Simulation summary

transition-state theory on HSE06-D3(BJ)//r2SCAN+rVV10 gives the reaction SiH(NMe2)3 → SiH(NMe2)2* + NMe2* (dissociative adsorption) on bare α-Al2O3(0001) (slab area 1.37 nm² per cell) (remark: r2SCAN+rVV10 missed its lab check on barriers) a base-10 log of the elementary-step rate constant, in s⁻¹, from the adsorbed initial state at 100 °C of 5.4, a base-10 log of the elementary-step rate constant, in s⁻¹, from the adsorbed initial state at 200 °C of 7.0, a base-10 log of the elementary-step rate constant, in s⁻¹, from the adsorbed initial state at 300 °C of 8.0 and a base-10 log of the elementary-step rate constant, in s⁻¹, from the adsorbed initial state at 400 °C of 8.7.
r2SCAN+rVV10 gives a free-standing (101) film of 8 cation layers cut from polar orthorhombic (Pca21) HfO2 (polar axis c, with 1 × (O replaced by 2 Cl) on each face per 36 Å² cell) (remark: not checked against measurements; it may have no barrier to the lower form; only metastable) a vacuum level difference between the polar faces (positive minus negative) of -2.06 eV.
HSE06 gives S-decorated O vacancy near the interface of amorphous SiO$_2$ on amorphous InGaZnO$_4$ (d$_{int}$ = 0.3 Å (in a-SiO$_2$, from interface #1)) (remark: one site in one model; not checked against measurements) a S binding energy at fixed charge state q = +1 (free-atom reference, positive = bound) of 2.70 eV and a S binding energy at fixed charge state q = 0 (free-atom reference, positive = bound) of 4.15 eV.
ωB97M-V/SMD//B3LYP-D4 predicts that the aq. reaction yielding CH$_4$ + SiF(OH)$_2$(OP(O)(OH)$_2$) from SiF(OH)$_2$(CH$_3$) + H$_3$PO$_4$ (undissociated species, c = 1 mol/L, pure H2O as implicit solvent only) (remark: checked against only a few measurements) has a Gibbs free energy of reaction at 25 °C of -80.4 kJ/mol and an electronic reaction energy ΔE of -87.7 kJ/mol.
RPBE predicts that Sb diffusion in bulk Ru (remark: the same calculation in r2SCAN missed its lab check) has a Q (formation + migration) of 4.40 eV.
r2SCAN+rVV10//rev-vdW-DF2 gives the HCHO adsorbate on the Rh(111) slab with a pre-existing adlayer of 1.9 Cp rings/nm² (cell cross-section 1.57 nm^2) (remark: the same calculation in rev-vdW-DF2 missed its lab check on clean surfaces; the slab's lower magnetic state isn't used) an E$_{ads}$ (negative if bound) of -1.39 eV.
HSE06 gives Rh on Hf's site in HfZrO4 [Pc] (net spin 0 μB at charge -3 and 1 μB at charge -4, in a metastable form at charge -3) (remark: it has rearranged away from the named sites; one charge is never the lowest (negative U); the host also self-traps holes; such energies were too low in their lab check) a vertical photoluminescence energy for hole capture at charge -4 of 3.23 eV.
r2SCAN gives Al at the Σ3 (111)[1-10] symmetric tilt grain boundary in bcc W (one solute atom per 0.70 nm²) (remark: not checked against measurements) a surface segregation energy from a substitutional site in bulk W, solute at its most stable site on either fracture surface (negative if bound) of -1.43 eV.
PBEsol predicts that the band of the O-H stretch of hydrogen-bonded OH bonded to Si (one mode per cell) at the reacting site after the step O-H* + HfCl4 → O-HfCl3* + HCl on OH–Si(111) with one OH on every atop site (supercell cross-section 1.2 nm²) (remark: not checked against measurements; an idealized termination; the product may have lower forms; rough, from few k-points) has an infrared intensity per cell, sum of the two in-plane polarizations of 1200 km/mol.
BEEF-vdW on rev-vdW-DF2 geometries predicts that an ordered monolayer of the carboxylic acid C7H6O2 (R-COOH → RCOO* + H*, R = phenyl, H* on a surface anion) on pristine m-ZrO$_2$(001) (Γ = 2.48 molecules nm⁻², 2/cell) (remark: not checked against measurements; the surface may rebuild to a lower form; includes a rearrangement of the surface) has a per-molecule reaction energy ΔE$_r$ (from the uncoated surface and gaseous reactant, ΔE$_r$ < 0 favorable) of -2.12 eV.
r2SCAN+rVV10 gives the band of the symmetric N-C stretch of CH3 bonded to N (3 modes per cell) at the reacting site after the step Hf-O-H* + Hf(NMe2)4 → Hf-O-Hf(NMe2)3* + HNMe2 (earlier: HfCl4 binds at O-H and loses Cl as HCl, then H2O replaces the grafted group's Cl with OH, releasing HCl (three times)) on alpha-cristobalite SiO$_2$ (101) surface carrying 4.9 × 10¹⁴ single silanols/cm² (supercell cross-section 1.6 nm²) (remark: such values missed their lab check in r2SCAN+rVV10; the product may have lower forms) a lowest harmonic frequency in the band of 937 1/cm and a highest harmonic normal-mode frequency within the band of 982 1/cm.
PBEsol predicts that the Σ9 (221)[1$\bar{1}$0] symmetric tilt GB in fcc Al with substitutional Ga (GB coverage of one Ga atom per 0.48 nm², uniaxial strain along the GB normal at 0 K with no lateral strain, 80-site bicrystal supercell, shortest dimension 5.6 Å, 14 Å between GBs, zero strain at the solute-free bicrystal length, positive in tension) has a normal stress at 18% elongation of 8.6 GPa.
PBEsol on HSE06 geometries predicts that the Mg-N pair (Mg$_\text{C}$–N$_\text{C}$) in C [Fd$\bar{3}$m] (charge 0, spin 1/2, about Cs symmetry, nucleus: C with 4 C at 1.48 to 1.55 Å, 1.48 Å from the atom with the most spin) (remark: not a gapped ground state in this method) has a ¹³C Fermi contact term a of -10.1 MHz, a b(¹³C) (where A∥ = a + 2b) of 1.48 MHz and a local spin population from Voronoi analysis of 0.006 electrons.
HSE06 on r2SCAN geometries predicts that substitutional Cd on the B site at the As-core 90° Shockley partial in BAs [F$\bar{4}$3m] (Burgers vector 1/6⟨112⟩, line along ⟨110⟩, glide plane (111), core structure: glide set, with the double-period reconstruction, one defect per 13.5 Å of line) (remark: not checked against measurements) has an equilibrium charge state q at the dislocation core for E$_F$ = E$_{VBM}$ + 46% of E$_g$ of -1 e, an equilibrium charge state q in the bulk for E$_F$ = E$_{VBM}$ + 46% of E$_g$ of -1 e and a charge transition level ε(0/-1) in the bulk, relative to the VBM of 0.25 eV.
HSE06 ΔSCF on r2SCAN+rVV10 geometries gives a C atom (bonded to H, O and 2 C) of intact adsorbed AlMe2(OiPr) on p(2×2) asymmetric-dimer reconstruction of clean Ge(100) (areal coverage of 0.78 per square nanometer) (remark: its lab check passed, but had no case like this) a binding energy E$_b$ of the carbon 1s level with respect to the vacuum level of the surface without adsorbates (calibrated to one measured line) of 291.29 eV.
r2SCAN+rVV10//rev-vdW-DF2 gives the reaction Al(N(CH3)2)(dmap)* → Al(dmap)* + N(CH3)2* on Al-terminated NiAl(100) (dmap: 1-dimethylamino-2-propoxide) (remark: the same calculation in rev-vdW-DF2 missed its lab check) an E$_a$ from the adsorbed reactant of 0.84 eV.
r2SCAN + transition-state theory gives oxygen vacancy in amorphous In–Ga–O (In:Ga = 1:5) (independent structural model 6 with 180 atoms) (remark: a learned potential made the glass; not checked against measurements; corrected for the glass's own relaxation) a lg(D / cm² s⁻¹) at 200 °C for q = +2 of -21.3, a lg(D / cm² s⁻¹) at 300 °C for q = +2 of -17.7 and a lg(D / cm² s⁻¹) at 400 °C for q = +2 of -15.2.
PBEsol ΔSCF on HSE06 geometries predicts that an N atom (bonded to 4 Ga at 1.92 to 1.97 Å; 3.2 Å from the defect's centre; 6.1 Å into the GaN from the interface at the N face (000-1) of GaN) at an N vacancy (charge -1; 6.2 Å into the GaN from the interface at the N face (000-1) of GaN) in a stack of pseudomorphic Al$_{0.25}$Ga$_{0.75}$N/GaN(0001) (remark: atoms' shifts narrowly missed their lab check; one small model of the interface; the alloy is an ordered stand-in) has a N 1s binding energy shift with respect to the same atom without the defect of -0.56 eV, an initial-state component of the N 1s CLS vs. the same atom in the defect-free cell of -0.43 eV and a N 1s chemical shift due to final-state effects, relative to the same atom in the defect-free system of -0.13 eV.
HSE06 on r2SCAN geometries gives an O atom (bonded to 2 In and 1 Ga; 3.61 Å from the defect) at interstitial H (charge -1; as H on metal; nearest metals In at 1.8 Å, Ga at 1.9 Å, Ga at 2.3 Å, In at 2.6 Å and Ga at 3.7 Å) in amorphous InGaZnO_x (In/Ga/Zn molar ratio 3/2/1) (remark: such values missed their lab check; a learned potential made the glass; usually not the lowest form at this charge; includes a lasting rearrangement of the glass; the sign means little, as η is near 1) a C_Q (e²qQ/h) of ¹⁷O of 5.07 MHz.
LAK on r2SCAN geometries gives an In atom (bonded to 6 O; 3.89 Å from the defect) at an O vacancy holding two H (charge 0; as two H on metals; the missing O was bonded to 2 In and 2 Zn; nearest metals In at 2.0 Å, Zn at 2.1 Å, Zn at 2.2 Å, In at 2.9 Å and Ga at 3.1 Å) in amorphous InGaZnO_x (In/Ga/Zn molar ratio 1/1/4) (remark: such values missed their lab check, which had only other elements; a learned potential made the glass) a ¹¹⁵In quadrupolar coupling constant C_Q of 168 MHz.
HSE06 on r2SCAN geometries predicts that a Ga atom (bonded to 4 O at 1.84 to 1.88 Å) in amorphous gallium-zinc oxide (1:1 Ga:Zn) (non-defective cell, melt-quench realization 4) (remark: such values missed their lab check; a learned potential made the glass) has a ⁷¹Ga quadrupolar coupling constant C_Q of 15.7 MHz.
r2SCAN gives an In atom (bonded to 5 O; to 6 O without the defect; 3.68 Å from the defect) at an O vacancy with one H 2.2 Å away (charge -1; as H on metal; the missing O was bonded to 3 Ga; the metals nearest to the vacant site are Ga at 1.6 Å, Ga at 1.6 Å, Ga at 2.5 Å, Ga at 3.2 Å and Ga at 3.3 Å) in amorphous InGaZnO_x (In/Ga/Zn molar ratio 1/3/2) (remark: such values missed their lab check, which had only other elements; a learned potential made the glass; metals trap two of the electrons, and in HSE06 such forms are almost never as stable as charge +1) a ¹¹⁵In quadrupolar coupling constant C_Q of -423 MHz and an EFG asymmetry parameter η of 0.56.
HSE06 on r2SCAN geometries gives a Ga atom (bonded to 5 O at 1.83 to 2.00 Å) in amorphous indium-gallium oxide (1:2 In:Ga) (non-defective cell, melt-quench realization 4) (remark: such values missed their lab check; a learned potential made the glass) a ⁷¹Ga quadrupolar coupling constant C_Q of -14.4 MHz.
r2SCAN with a full core hole gives an O atom (neighbours Zn at 2.01 Å (which has 4 O), Zn at 2.04 Å (5 O), In at 2.12 Å (5 O), In at 2.15 Å (5 O); 2.12 Å from the defect) at an O vacancy (charge +2; the missing O was bonded to 1 In, 1 Ga and 2 Zn; nearest metals Zn at 1.8 Å, In at 2.1 Å, Zn at 2.5 Å, Ga at 2.7 Å and Zn at 3.1 Å) in amorphous InGaZnO_x (In/Ga/Zn molar ratio 2/1/3) (1 eV broadening, energies calibrated against the measured ZnO peak) (remark: not checked against measurements; a learned potential made the glass; includes a lasting rearrangement of the glass) an O K-edge XAS peak cross-section (1st of 5 peaks) of 0.82 Mb, an oxygen K-edge photoabsorption cross section at peak 2 of 5 of 0.97 Mb, a photoabsorption cross-section σ at the 3rd of 5 O K-edge peaks of 0.51 Mb, an O K-edge absorption cross section at the 4th of 5 peaks of 0.62 Mb and an O K-edge absorption cross section at the 5th of 5 peaks of 0.49 Mb.